With HSE06 (relaxed in HSE06) + transition-state theory with r²SCAN prefactors, we obtain for interstitial H in amorphous In-Ga-Zn oxide (In:Ga:Zn = 2:1:1) (171-atom sample no. 4) (remark: a learned potential made the glass; the activation energy is too high, to judge by measurements) a defect diffusivity at 100 °C in charge state +1, as log10(D in cm²/s) of -16.6.
With r²SCAN on r²SCAN+rVV10 geometries, we obtain for a surface Ga atom (bonded to 3 N, and to N of the adsorbate; level with the adsorbate-free surface's top heavy atom) beside intact adsorbed SiMe3(NMe2) on pristine GaN(10-10) (surface concentration Γ = 1.01 nm⁻²) (remark: at best metastable, as a reacted form is lower) a Bader effective charge of gallium in the ground state of 1.61 e and a net Bader charge of the core-ionized gallium atom, core-hole charge included of 1.91 e.
With ωB97M-V/C-PCM//B3LYP-D4, we obtain for HF2⁻-induced Si–Si cleavage of SiF3-SiH2OH in water (cluster model for Si) (1 M etchant, 3 more waters treated explicitly, associative channel) (remark: this method missed its lab check) a relative Gibbs energy of IM3 at 25 °C (bond broken, new group bound to the center, separated reactants = 0) of 16.6 kJ mol⁻¹, a Gibbs energy of the Si–O bond-forming transition state TS4 referenced to infinitely separated reactants at 25 °C of 24.6 kJ mol⁻¹, a Gibbs energy of I4 with respect to the separated reactants at 25 °C, broken-bond species with a new group on the centre of 2.0 kJ mol⁻¹, a G_rel of the fifth TS (3 H transfers) at 25 °C, referenced to the free reactants of 18.1 kJ mol⁻¹ and a G_rel of the product complex (25 °C, reference: infinitely separated reactants) of -175.9 kJ mol⁻¹.
Calculations on a single Rh adatom on Zn(0001) with transition-state theory on PBEsol (remark: the same calculation in r2SCAN+rVV10 missed its lab check on barriers; the adatom is partly embedded, or the surface buckles under it; the prefactor is assumed, and may be tenfold off) yield an adatom hop rate per path along the easy diffusion direction at 25 °C of 2.6e+06 s⁻¹, an adatom hop rate per path along the easy diffusion direction at 100 °C of 6.3e+07 s⁻¹, an adatom hop rate per path along the easy diffusion direction at 250 °C of 2.5e+09 s⁻¹ and an adatom hop rate per path along the easy diffusion direction at 400 °C of 2.1e+10 s⁻¹.
Calculations on an O atom (bonded to 1 In and 2 Ga; 2.80 Å from the defect) at two interstitial H from a split H2 (charge 0; as one H on metal and a hydroxyl; the metals nearest to either H are Zn at 1.9 Å, In at 1.9 Å, Ga at 2.4 Å, In at 2.5 Å and Zn at 3.2 Å) in InGaZnO4 (amorphous, low density, 4.75 g/cm³) with HSE06 on r²SCAN geometries (remark: such values missed their lab check; a learned potential made the glass) yield an electric quadrupole coupling constant C_Q of the O-17 nucleus of 5.17 MHz.
Calculations on a N dopant on an O site paired with a Sr dopant on a La site in rhombohedral lanthanum aluminate (charge +2, C1 symmetry, local vibrational mode: the 2nd highest of 3 found about its light atoms, mainly a stretch of O-N) with PBEsol at r²SCAN's lattice (remark: its lab check passed, but had no case like this) yield a mode frequency (harmonic) of 871 cm^-1.
With HSE06, we obtain for an F-decorated As vacancy near the interface of In0.5Ga0.5As grown pseudomorphically on InP(001) (0.8 Å from interface 1 on the In0.5Ga0.5As side) (remark: one site in one model; its depth differs with its charge; this method missed its lab check) a thermodynamic charge-state transition energy (+2/0) from the valence band top of In0.5Ga0.5As of 0.21 eV.
Calculations on polar orthorhombic (Pca21) ZrO2 with Ca on 6.25% of the cation sites and compensating vacancies on 3.12% of the O sites ((001) layer biaxially strained by +2%, one Zr30Ca2O62 quasirandom cell, no configurational averaging) with r²SCAN+rVV10 (remark: the polar phase is strongly distorted) yield a V/N_cation of 35.08 Å3, a mean polar shift of the anions from ideal fluorite positions of 0.180 Å and a mean biaxial stress (tension positive) of 7.7 GPa.
With r²SCAN with a full core hole, we obtain for an O atom (neighbours Ga at 1.84 Å (which has 4 O), Ga at 1.87 Å (4 O), Ga at 1.88 Å (5 O); 1.93 Å from the defect) at an O vacancy (charge +2; the missing O was bonded to 3 Ga; nearest metals Ga at 2.0 Å, Ga at 2.1 Å, Ga at 2.7 Å, Ga at 2.9 Å and Ga at 3.3 Å) in amorphous gallium-zinc oxide (5:1 Ga:Zn) (broadened by 1 eV, energy scale aligned to the experimental peak of ZnO) (remark: such values missed their lab check; a learned potential made the glass; includes a lasting rearrangement of the glass) an E_onset (O K-edge, σ = 0.25 Mb) of 533.25 eV, an O K-edge XAS centroid (528–548 eV) of 538.89 eV, an E_peak (O K-edge XAS, peak 1 of 3) of 535.1 eV, an O K-edge photoabsorption peak location (no. 2 of 3) of 537.8 eV and an energy of the 3rd of 3 absorption maxima at the oxygen K edge of 544.2 eV.
With r2SCAN, we obtain for B trapped at a vacancy in V (space group Im-3m) (B next to 14 V) (remark: run without spin, though r2SCAN would give the crystal moments; rough, from a coarse k-mesh) a relaxation volume ΔV_rel of -8.0 Å3.
Calculations on a single Cu adatom on a pseudomorphic two-layer Zn film on Cu(100) with r²SCAN+rVV10 (remark: not checked against measurements; the search for paths was incomplete; a lower site may have been missed; the adatom is metastable, as it's lower once it enters or rearranges the surface; it may sink or react before it hops; the adatom is partly embedded, or the surface buckles under it; probably depends on the cell's size; the added element's arrangement is assumed) yield a lowest hopping diffusion barrier of 0.211 eV.
Calculations on a C atom (in C12H29N3Ta; bonded to 2 H, N and C; one of 4 alike) of the adsorbed product of the step O-H* + Ta(NtBu)(NEt2)3 → O-Ta(NtBu)(NEt2)2* + HNEt2 on amorphous Ta2O5 with 4.7 OH per nm² (coverage 0.79 per nm²) with r²SCAN on r²SCAN+rVV10 geometries (remark: one small patch, and a learned potential made the glass; the surface is metastable, as it has a lower form; the product may have lower forms) yield a Bader effective charge of carbon in the ground state of 0.50 e, a net Bader charge of the core-ionized carbon atom, core-hole charge included of -0.72 e, an adsorbate's uptake of Bader electrons in response to core ionisation (overstates the charge transfer) of 0.10 and a difference between the highest and lowest initial-state C 1s shifts of like atoms of 0.30 eV.
Calculations on H2O2* → OOH* + H* on Ir(111) precovered with 1.9 hfac nm⁻² (1.61 nm² cell, hfac: hexafluoroacetylacetonate) with harmonic transition-state theory on rev-vdW-DF2 (remark: this method missed its lab check on clean surfaces' barriers; the barrier may be far too high, as the path may not begin at the reactant's lowest pose; any barrier to entering the layer is left out; only an estimate, as no saddle converged; may be too fast, as any rise to the separated fragments isn't counted; a reactant or product has no intact minimum; further bonds break past the saddle) yield a log10 of the reactive sticking probability at 300 °C, assuming no blocking by the layer of -1.2.
Calculations on a Hf atom (bonded to 6 O at 2.05 to 2.14 Å; 2.3 Å from the defect's centre; 1.2 Å into the amorphous HfO2 from the interface) at an O vacancy (charge +2; 0.7 Å into the amorphous In3GaZn2O8 from the interface) in a stack of bilayer of a-HfO2 on top of a-In3GaZn2O8 with r²SCAN ΔSCF on HSE06 geometries (remark: atoms' shifts narrowly missed their lab check; one small model of the interface; the frozen core made Hf's shifts 21% too large in test molecules) yield a Hf 4f core-level shift (CLS) referenced to the same atom in the defect-free cell of 0.46 eV.
With DD-PBE0 on HSE06 geometries, we obtain for Si on Y's site next to a vacancy of O in cubic Y2O3 (space group Ia-3) (charge +2, spin 1/2, on the Y site with 6 O at a mean 2.28 Å, about C1 symmetry, nucleus: Y with 5 O at 2.19 to 2.46 Å, with the most spin) (remark: hardly checked against measurements for such a metal; the orbital term is left out, and may be large; the isotropic part lacks core polarization) an isotropic HFCC of ⁸⁹Y of -84.2 MHz and an anisotropic ⁸⁹Y hyperfine parameter b (A∥ = a + 2b) of -6.11 MHz.
With LDA on r²SCAN+rVV10 geometries, we obtain for a free-standing (110) film of 6 cation layers cut from rutile (P42/mnm) TiO2 (2×1 cell, bare, doped with 1 Al for Ti and 1 F for O per 38 Å² cell, dopants in the outermost cation layer) (remark: not checked against measurements) a solution energy (taking up corundum and HF and giving off rutile TiO2 and H2O) of -0.528 eV per Al and a change in the vacuum level difference across the slab relative to the undoped slab (surface closer to the dopants minus surface farther away) of -0.07 eV.
Calculations on a Sn atom (bonded to 4 N, and to N of the surface) of intact adsorbed Sn(NMe2)4 on bare β-Si3N4(0001) (coverage 0.67 per nm²) with r²SCAN ΔSCF on r²SCAN+rVV10 geometries (remark: its lab check passed, but had no case like this; the surface is metastable, as it has a lower form; its calibration, in a metal, may not carry over; less sure, as electrons probably drifted into a level that the hole pulls down) yield a Sn 3d5/2 core ionization energy (relative to the vacuum level of the surface with no adsorbate, calibrated using one experimental peak) of 492.70 eV.
With rev-vdW-DF2, we obtain for BH3 adsorbed on Mo(321) precovered with 7.2 Br per nm² (1.11 nm² cell) (remark: this method missed its lab check on clean surfaces) a binding energy to the surface (negative if bound) of -2.42 eV and an adsorption energy relative to that on the clean surface (positive = destabilized) of 0.46 eV.
Calculations on InF3 + SiH2Cl2 → InHF2 + SiHCl2F (gas-phase ligand exchange) with transition-state theory with Eckart tunneling on PBE0-D3(BJ)//ωB97X-D3(BJ) (remark: not checked against measurements; overstated, as the saddle lies below the reactants) yield a log₁₀ of the rate coefficient in cm³ molecule⁻¹ s⁻¹ at 100 °C in the high-pressure limit of -13.1, a log₁₀ of the rate coefficient in cm³ molecule⁻¹ s⁻¹ at 200 °C in the high-pressure limit of -13.4, a log₁₀ of the rate coefficient in cm³ molecule⁻¹ s⁻¹ at 300 °C in the high-pressure limit of -13.6 and a log₁₀ of the rate coefficient in cm³ molecule⁻¹ s⁻¹ at 400 °C in the high-pressure limit of -13.7.
With r2SCAN, we obtain for vacancy-mediated Au diffusion in WC (tungsten carbide) (space group P-6m2, no. 187) (on the C sublattice, in a pair with one C vacancy) (remark: not checked against measurements; an upper bound; activation energies built on it missed their lab check) a migration barrier within the (001) plane of 4.15 eV, an upper limit on the migration energy for diffusion in all three dimensions of 4.97 eV and a maximum saddle-point energy of the dopant-moving jumps, with the lowest dopant–vacancy pair as zero of 1.97 eV.
Calculations on the reaction O-H* + Hf(NEtMe)4 → O-Hf(NEtMe)3* + HNEtMe (first ligand exchange) on hydroxylated m-HfO2(-111) with 2.3 terminal OH, 2.3 bridging OH and 2.3 H2O per nm² (A_cell = 1.31 nm²) with r²SCAN+rVV10 (remark: this method missed its lab check on barriers; other bonds change too) yield an E_a (from the adsorbed state) of 0.07 eV.
Calculations on the short-circuited Rh/PbTiO3/Rh heterostructure (tetragonal P4mm film, all layers (001)-oriented) (16 cation layers, TiO2 below, PbO above, fcc Rh lattice-matched to the film, abrupt interfaces, monodomain, polarization oriented away from the top interface) with r²SCAN+rVV10 (remark: the same calculation in HSE06 missed its lab check; carriers spilled into the film in r2SCAN+rVV10, so barriers and fields reflect a pinned band edge, not the interface) yield a conduction-band offset from the electrode Fermi level (P away from the interface) of 0.92 eV, a Φ_n (P pointing toward the interface) of -0.40 eV, a p-type SBH (polarization away from the interface) of 1.05 eV and a depth of the valence-band maximum below the electrode Fermi level (P toward the interface) of 2.37 eV.
Calculations on a Ga atom (bonded to 4 O; 3.81 Å from the defect) at an O vacancy holding one H (charge +1; as H on metal; the missing O was bonded to 1 Ga and 3 Zn; nearest metals Zn at 1.8 Å, Zn at 1.8 Å, Zn at 2.2 Å, Ga at 2.7 Å and Zn at 3.3 Å) in In-Ga-Zn oxide (amorphous, 1:1:2 metal atomic ratio) with LAK on r²SCAN geometries (remark: such values missed their lab check; a learned potential made the glass; the sign means little, as η is near 1) yield a ⁷¹Ga quadrupolar coupling constant C_Q of -18.5 MHz.
With PBEsol, we obtain for Co diffusion along the coincidence interface of Ru(0001) with Ti-terminated TiN(111) (16:13 heterointerface supercell, azimuthal angle 13.9°, misfit strain of 0.3% and 0.3% accommodated in TiN) (remark: the same calculation in r2SCAN missed its lab check; an idealized interface) a substitutional Co energy relative to the most stable Co site there of 0.00 eV, an energy of the Co_Ru–V_Ru pair relative to the most stable Co state there of 1.90 eV and a ΔE of the Co interstitial or interstitialcy vs. the most stable Co configuration there of 2.74 eV.
Calculations on an In atom (bonded to 5 O at 2.11 to 2.20 Å; 5.0 Å from the defect's centre; 2.9 Å into the amorphous InGaZn4O7 from the interface) at an O vacancy with added 2 H (charge +4; 2.0 Å into the amorphous InGaZn4O7 from the interface) in a stack of bilayer of a-HfO2 on top of a-InGaZn4O7 with r²SCAN ΔSCF on HSE06 geometries (remark: atoms' shifts narrowly missed their lab check; one small model of the interface; includes a wider rearrangement of the stack; the passivant doesn't stay bonded at the defect) yield a ΔE_B(In 3d) referenced to the average line position inside the a-InGaZn4O7 layer without the defect of 0.83 eV.
Calculations on a Sn dopant on a Ga site paired with a Ga vacancy defect in cubic gallium arsenide (charge 0, spin 1, about Cs symmetry, nucleus: Ga with 4 As at 2.44 to 2.47 Å, 2.44 Å from the atom with the most spin) with DD-PBE0 on HSE06 geometries (remark: probably depends on the cell's size; the isotropic part lacks core polarization) yield a gallium-69 contact hyperfine constant of -15.8 MHz and an axial hyperfine coupling constant b of ⁶⁹Ga (with A∥ = a + 2b) of 1.08 MHz.
Calculations on F diffusion along the Σ19 (116)[1-10] symmetric tilt grain boundary in bcc W with RPBE (remark: the same calculation in r2SCAN missed its lab check) yield an E_a along [1-10], with any defect formation energy included of 0.83 eV, an E_a along [33-1], with any defect formation energy included of 3.16 eV, an activation energy in the easiest direction minus the bulk value of -0.31 eV and an activation energy in the easiest direction minus the bulk value, plus the segregation energy of -3.91 eV.
Calculations on gaseous YCl2(OtBu) (name: (tert-butoxo)dichloroyttrium) with binary-encounter-Bethe (BEB) theory on Hartree-Fock orbitals with an ωB97M-V threshold (remark: not checked against measurements) yield a total electron ionization cross section at 100 eV of 21.2 Å², a total electron ionization cross section at 200 eV of 16.9 Å², a total electron ionization cross section at 500 eV of 9.91 Å² and a total electron ionization cross section at 1000 eV of 6.01 Å².
With PBEsol, we obtain for polar orthorhombic (Pca21) HfO2 with Y on 12.5% of the cation sites and Mo on 6.25% of the cation sites (stress-free, one quasi-random Hf26Y4Mo2O64 cell) (remark: not checked against measurements) a unit-cell dimension a of 5.269 Å, a lattice parameter b of 5.053 Å and a lattice constant c of 5.073 Å.
With RPBE//r²SCAN+rVV10, we obtain for the reaction HfCl3* → HfCl2* + Cl* (further dissociation; following HfCl4 → HfCl3* + Cl*; the grafted Hf is bonded to one N of the surface) on bare cubic TaN(100), distorted (1.54 nm² cell) (remark: not checked against measurements; its electronic state is in doubt; the ideal slab's distortion is peculiar to this cell) an activation energy of 0.56 eV and a reverse activation barrier E_a(rev) of 0.02 eV.
With BEEF-vdW on rescaled rev-vdW-DF2 geometries, we obtain for substitutional H on one Si site 4.2 Å below the Si-terminated TaSi2(10-12) surface (H sitting off-center within the vacancy, E_f of the vacancy included) (remark: the same calculation in rev-vdW-DF2 missed its lab check on pure metals) a ΔE_sub for H replacing Si, gas-phase ½ H2 and solid Si references of 2.60 eV.
With r2SCAN, we obtain for a Pd dopant on a Zr site in monoclinic zirconia (total magnetic moment 0 μB for q = 0 and 1 μB for q = -1) (remark: such energies were too low in their lab check) a vertical emission energy for recombination of a conduction band electron with the defect in charge state 0 of 1.30 eV and an E_opt (vertical), electron photoionization to the conduction band from charge -1 of 3.40 eV.